DFT results

We ran r²SCAN-D4//ωB97X-D3(BJ) on the gas-phase dissociation AlOI → AlI + O (remark: not checked against measurements) and found that its bond dissociation energy at 0 K is 4.66 eV.
When interstitial F in amorphous In-Ga-Zn oxide (In:Ga:Zn = 5:1:3) (charge -1, as a fluoride ion, with F bonded to In at 2.23 Å, In at 2.27 Å, In at 2.32 Å) is calculated with r2SCAN (remark: a learned potential made the glass), the highest harmonic vibrational frequency of the defect atoms (host fixed) is 347 cm⁻¹ and the net Bader charge of that fluorine atom is -0.80 e.
We ran r2SCAN on an O atom (bonded to 1 In, 1 Ga and 2 Zn; 2.94 Å from the defect) at an O vacancy holding one H (charge +1; as H on metal; the missing O was bonded to 3 In; nearest metals In at 2.0 Å, In at 2.2 Å, In at 2.2 Å, Ga at 3.0 Å and Zn at 3.1 Å) in amorphous In-Ga-Zn oxide (In:Ga:Zn = 4:2:3) (remark: such values missed their lab check; a learned potential made the glass) and found that its ¹⁷O NMR quadrupolar coupling parameter C_Q is 3.23 MHz and its asymmetry parameter of the nuclear quadrupole interaction is 0.34.
When the aqueous equilibrium [Co(H2O)6]³⁺ + C2H4O7P2⁴⁻ ⇌ [Co(C2H4O7P2)(H2O)3]⁻ + 3 H2O (ligand, in any protonation state: 1-hydroxyethane-1,1-diphosphonate) is calculated with r²SCAN-D4/SMD//B3LYP-D4 with 12 explicit outer waters (remark: the same calculation in ωB97M-V/SMD missed its lab check; the method's mean absolute error on like measurements is 1.9 log units; a ligand is largely a radical, so the oxidation state is only formal), the log10 of the complex formation constant at 25 °C is 20.6.
When *SiIOCH₃ → *CH₃O + *SiI on the Si-terminated (101̄2) facet of NbSi₂ is calculated with harmonic transition-state theory on RPBE//rev-vdW-DF2 (remark: the surface itself rearranges; the barrier may be too low, as DFT didn't follow the whole path), the log₁₀ of the forward rate constant kf (s⁻¹) at 200 °C is 12.6, the log₁₀ of the forward rate constant kf (s⁻¹) at 300 °C is 12.7 and the log₁₀ of the forward rate constant kf (s⁻¹) at 400 °C is 12.7.
When the hydrolysis of the Si–H bond of the silicon cluster model Si(SiH₃)F₂-H in water (associative route in pure H₂O, 3 explicit waters in addition to the reactants) is calculated with B3LYP-D4/C-PCM (remark: this method missed its lab check), the G(top) − G(bottom) at 25 °C for the two points that set the ωB97M-V barrier is 68.6 kJ/mol.
When the reaction O-H* + Ru(EtCp)2 → O-Ru(EtCp)* + EtCpH (Ru(EtCp)2 = bis(ethylcyclopentadienyl)ruthenium) at a full inhibitor layer of acetylacetone (enol) (bound by Hacac + OH* → C5H7O2* + H2O; 3.1 per nm²), less one molecule per cell, on a-Ta₂O₅ (4.7 OH/nm²) (1.27 nm² surface unit cell, gas-phase pressure of 10 Pa) is calculated with transition-state theory on r²SCAN+rVV10 (remark: not checked against measurements; one patch of a glass that a learned potential made; the slab has a lower form; with estimated vibrations), the Arrhenius activation energy for desorption of the gaseous product at 250 °C is 1.38 eV, the log10 of the prefactor of desorption of the gaseous product in s⁻¹ at 250 °C is 19.6 and the log10(k_des/s⁻¹) of the gaseous product at 250 °C is 6.4.
We ran r²SCAN-D4/SMD//B3LYP-D4 with no outer waters on the aqueous conversion of [Mn(C3H4N2)(H2O)5]²⁺ (octahedral, sextet, ligand bound by 1 ring N, protonated at ring N) to [Mn(C3H4N2)(H2O)4]²⁺ (trigonal bipyramidal, sextet, ligand bound by 1 ring N, protonated at ring N) (balanced by liquid water; ligand, in any protonation state: imidazole) (remark: not checked against measurements) and found that its standard Gibbs energy change at 25 °C is 10.4 kJ/mol.
When Ge-doped monoclinic ZrO₂ (P21/c) with 6.25% of cation sites substituted (on a (111) polar-phase template at +2% epitaxial strain, in its own energetically favored orientation, one Zr₃₀Ge₂O₆₄ quasirandom configuration) is calculated with r²SCAN+rVV10, the Z*(Ge), mean is 4.50 e, the Z*(Zr), mean is 5.31 e and the Z*(O), mean is -2.63 e.
When the reaction Si-H + NH3 → Si-NH2 + H2 of one molecule with one Si-H bond in amorphous SiCN:H dielectric whose H atomic fraction is 39% (represented by Si₃₆N₂₂C₂₈H₅₄) (for one typical Si–H bond of length 1.49 Å, with Si bound to 2 H and 2 C and the departing H bound to 1 Si) is calculated with transition-state theory on r²SCAN+rVV10 (remark: not checked against measurements; the glass is a bond-switching model; no tunnelling or back reaction), the log10(A/s⁻¹) at 25 °C (ZPE term included in A) is 11.5, the log10 of the rate constant in s⁻¹ from the pre-reaction complex at 400 °C is -4.3, the log10(A/s⁻¹) at 400 °C (ZPE term included in A) is 10.6, the log10 of the rate constant in s⁻¹ from the pre-reaction complex at 900 °C is 1.7 and the log10(A/s⁻¹) at 900 °C (ZPE term included in A) is 10.3.
We ran r²SCAN+rVV10 on HCl on the bare iridium (111) surface (not dissociated, surface concentration 0.98E14 cm-2) (remark: at best metastable, as a reacted form is lower in r2SCAN+rVV10) and found that its sum of the net atomic Bader charges over the adsorbate is 0.09 e and its Φ(with adsorbate) − Φ(without adsorbate) is -0.53 eV.
When the band of the C-C stretch of CH3 bonded to C (mixed with the skeletal bend at Zn bonded to C and two O; one mode per cell) at the reacting site after the step O-H* + ZnEt2 → O-ZnEt* + C2H6 on HfO₂(1̄11) (monoclinic, hydroxylated, terminal OH 2.3/nm², bridging OH 2.3/nm²) (simulation cell of 1.3 nm²) is calculated with r²SCAN+rVV10 (remark: not checked against measurements; the product may have lower forms), the absolute IR intensity A per cell (E-field perpendicular to the surface) is 0.0 km/mol.
We ran ωB97M-V/C-PCM//B3LYP-D4 with no outer waters on the binding of neutral C₂H₂O₄ to [Ge(C₂O₄)(OH)₂(H₂O)₂] in water yielding [Ge(C₂O₄)₂(H₂O)₂] and 2 H₂O (ligand, in any protonation state: oxalate) (remark: not checked against measurements, and ωB97M-V/SMD's mean absolute error on binding constants is 8.1 log units) and found that its log K at 25 °C is 1.6.
We ran HSE06 ΔSCF on r²SCAN geometries on a Zn atom (with a share of the trapped electrons; neighbours O at 1.94 and 1.98 Å; nearest metal Ga at 2.43 Å; 1.22 Å from the defect) at an O vacancy holding one H (charge -1; as H on metal; the missing O was bonded to 2 Ga and 1 Zn; nearest metals Zn at 1.2 Å, Ga at 1.8 Å, Ga at 2.2 Å, Zn at 3.1 Å and Zn at 3.6 Å) in amorphous In-Ga-Zn oxide (In:Ga:Zn = 1:3:2) (remark: not checked against measurements; a learned potential made the glass; metals trap two of the electrons, and in HSE06 such forms are almost never as stable as charge +1; includes a lasting rearrangement of the glass; without the cell's charged background, about 0.2 eV higher per unit of positive charge) and found that its core-electron binding energy shift ΔCEBE of Zn 2p from the Zn mean in the defect-free film is 0.35 eV.
When a free-standing (011) film of 8 cation layers cut from monoclinic (P21/c) Hf0.5Zr0.5O2 (Hf and Zr in alternate planes, bare) is calculated with r²SCAN+rVV10 (remark: this method missed its lab check), the deviation of the cation interplanar spacing d_1,2 from its bulk value (planes indexed from the surface, averaged over the two film surfaces) is -17.5 %, the deviation of the cation interplanar spacing d_2,3 from its bulk value (planes indexed from the surface, averaged over the two film surfaces) is 6.1 %, the deviation of the cation interplanar spacing d_3,4 from its bulk value (planes indexed from the surface, averaged over the two film surfaces) is -3.5 % and the deviation of the cation interplanar spacing d_4,5 from its bulk value (planes indexed from the surface, averaged over the two film surfaces) is 1.7 %.
We ran scalar-relativistic MP2 on an isolated pair of neutral Ca and Cr atoms (lowest electronic state found, head-on collision, by centre-of-mass energy) (remark: not checked against measurements; far from CCSD(T), as second order isn't enough) and found that its r_min(E = 3 eV) is 1.906 Å and its r_min(E = 10 eV) is 1.441 Å.
When the Mn_{Zn} defect in B4 ZnO (spin state with total moment 3 μB for defect charge +2 and 4 μB for defect charge +1) is calculated with DD-r²SCAN (remark: from an extrapolated curve; such values missed their lab check), the energy released on relaxing charge state +2 from the equilibrium geometry of charge state +1 to its own is 1.00 eV and the Huang–Rhys factor on the q = +2 potential energy surface, starting from the q = +1 structure is 20.
When Ta4N5 (I4/m) (r2SCAN structure) is calculated with r²SCAN + Boltzmann transport with a constant mean free path (remark: not checked against measurements), the transverse orbital magnetoresistance Δρ/ρ at Bλ = 100 T nm (averaged over three axes) is 0.75 %, the transverse orbital magnetoresistance Δρ/ρ at Bλ = 1000 T nm (averaged over three axes) is 28 %, the orbital Δρ/ρ (B ∥ I, three-axis average, Bℓ = 100 T nm) is 0.15 % and the orbital Δρ/ρ (B ∥ I, three-axis average, Bℓ = 1000 T nm) is 4.4 %.
We ran r²SCAN+rVV10 on a single Mo adatom on the Ru_0.75Mg_0.25 top layer of Ru(0001) (remark: not checked against measurements; the slab's magnetism may be an artefact; the added element's arrangement is assumed) and found that its adatom migration barrier for hopping in the most favourable direction is 2.418 eV and its activation barrier for atomic exchange between the adatom and the surface layer is 2.632 eV.
When a Ga atom (bonded to 4 O and 1 H; to 4 O without the defect; 1.85 Å from the defect) at interstitial H (charge -1; as H on metal; nearest metals In at 1.8 Å, Ga at 1.9 Å, In at 2.8 Å, In at 3.0 Å and In at 3.2 Å) in a-In–Ga–Zn–O with cation ratio In:Ga:Zn = 3:1:1 is calculated with LAK on r²SCAN geometries (remark: such values missed their lab check; a learned potential made the glass; usually not the lowest form at this charge), the C_Q(⁷¹Ga) is -11.3 MHz.
When *CH₂CH → *CH₂ + *CH on the Si-terminated (111) facet of NiSi₂ is calculated with harmonic transition-state theory on r²SCAN+rVV10//rev-vdW-DF2 (remark: the same calculation in rev-vdW-DF2 missed its lab check on barriers), the log₁₀ of the forward rate constant kf (s⁻¹) at 200 °C is -10.1, the log₁₀ of the forward rate constant kf (s⁻¹) at 300 °C is -6.3, the log₁₀ of the forward rate constant kf (s⁻¹) at 400 °C is -3.5 and the log10 of the reverse rate coefficient in s⁻¹ per surface site at 300 °C, for unit coverages of the reacting species is 4.5.
When a surface Al atom (bonded to 3 N, and to N of the adsorbate; level with the adsorbate-free surface's top heavy atom; one of 2 alike) beside intact adsorbed SiMe2(NMe2)2 on pristine AlN(101̄0) (adsorption density 1.08 nm⁻²) is calculated with r²SCAN on r²SCAN+rVV10 geometries (remark: at best metastable, as a reacted form is lower), the Bader charge on Al in the ground state is 2.39 e and the Q_Bader of Al (final state, incl. core-hole charge) is 2.64 e.
When LaPd₂Si₂ (I4/mmm) is calculated with r²SCAN + Boltzmann transport (remark: this method missed its lab check), the electron-phonon resistivity at 295 K along [100] is 25.1 μΩ·cm, the ρc(295 K), phonon-limited is 10.5 μΩ·cm and the average electrical resistivity over crystal directions at 295 K, phonon scattering only is 17.2 μΩ·cm.
When Si-O acid hydrolysis of SiF₃-OSi(NH₂)₃ (SiON cluster model) by H₃O⁺(aq) (3 additional explicit H₂O, etchant at 1 mol L⁻¹, associative reaction path) is calculated with PBE0-D3(BJ)/SMD//B3LYP-D4 (remark: this method missed its lab check), the Gibbs free energy of the reactant complex relative to the separated reactants at 25 °C is -7.0 kJ/mol, the ΔG of the first intermediate (adduct) vs. separated reactants at 25 °C is -15.1 kJ/mol, the ΔG of the second intermediate vs. separated reactants (adduct, 25 °C) is -29.6 kJ/mol, the Gibbs free energy change at 25 °C from the isolated reactants to the third transition state (transfer of hydrogen) is -1.2 kJ/mol, the Gibbs energy ΔG at 25 °C of the third intermediate (an adduct) referenced to infinitely separated reactants is 0.3 kJ/mol and the ΔG(isolated reactants → Si–O cleavage TS4) at 25 °C is 4.9 kJ/mol.
When the gas-phase dissociation GeH(NH2)2⁻ → GeH(NH2) + NH2⁻ is calculated with ωB97M-V//ωB97X-D3(BJ) (remark: not checked against measurements), the reaction energy for dissociation at 0 K is 2.57 eV.
We ran HSE06 on a stack of amorphous SiO2 between TaN(001) electrodes with 4.0 more O per nm² (interface 2) (remark: one small model of the interface; this method failed its lab check on electron barriers) and found that its valence band offset between the electrode Fermi level and the oxide VBM is 4.19 eV.
We ran r²SCAN+rVV10 on wz-Al₀.₇₅Sc₀.₂₅N with a cation-site Y concentration of 8.33% ((0001) film, εxx = εyy = -1%, single SQS cell (Al₃₂Sc₁₂Y₄N₄₈)) (remark: not checked against measurements) and found that its a lattice parameter is 3.251 Å and its lattice parameter c is 5.089 Å.
When the reaction O-[C3H9Si]* + Ta(NMe2)5 → O-Ta(NMe2)4* + [C3H9Si]NMe2 (Ta(NMe2)5 = pentakis(dimethylamido)tantalum) at a full inhibitor layer of (dimethylamino)trimethylsilane (bound by SiMe3(NMe2) + H* → SiC3H9* + C2H7N; 2.8 per nm²) on a-SiO₂ (4.1 OH/nm²) (1.45 nm² surface unit cell, gas-phase pressure of 10 Pa) is calculated with transition-state theory on rev-vdW-DF2//r²SCAN+rVV10 (remark: not checked against measurements; from a constrained structure, not a true saddle; one patch of a glass that a learned potential made; the final products' energy is unknown; the slab has a lower form; with estimated vibrations), the log10 of the net rate per site in s⁻¹ at 150 °C, ignoring competing reactions is -40.4, the log10 of the net rate per site in s⁻¹ at 250 °C, ignoring competing reactions is -33.3 and the log10 of the net rate per site in s⁻¹ at 350 °C, ignoring competing reactions is -28.4.
When the gas-phase dissociative electron attachment e⁻ + AlH2(hmds) → AlH(hmds)⁻ + H (hmds: bis(trimethylsilyl)amido) is calculated with B2GP-PLYP-D3(BJ)//ωB97X-D3(BJ) (remark: not checked against measurements), the reaction threshold energy from thermochemistry at 0 K is 2.31 eV.
When the RhH + Cl⁻ channel of DEA to gaseous RhHCl is calculated with PBE0-D3(BJ)//ωB97X-D3(BJ) (remark: not checked against measurements), the reaction threshold energy from thermochemistry at 0 K is -0.35 eV.
We ran CCSD(T)//ωB97X-D3(BJ) on gaseous ZnEt(NCO) (name: ethyl(isocyanato)zinc) (remark: not checked against measurements) and found that its AIE is 9.72 eV, its adiabatic electron affinity Eea is 0.26 eV and its anion vertical detachment energy is 1.35 eV.
We ran HSE06 on r²SCAN+rVV10 geometries on Pca2_1 Hf₀.₅Zr₀.₅O₂:(Gd,Ti) with 6.25% Gd and 3.12% Ti on the cation sublattice and 1.56% charge-compensating V_O on the O sublattice (stress-free, one Zr₁₅Hf₁₄Gd₂TiO₆₃ SQS, most favourable unconstrained ferroelectric reversal path identified in a cell of 32 f.u.) (remark: not checked against measurements) and found that its barrier height for polarization switching is 22.8 meV per formula unit.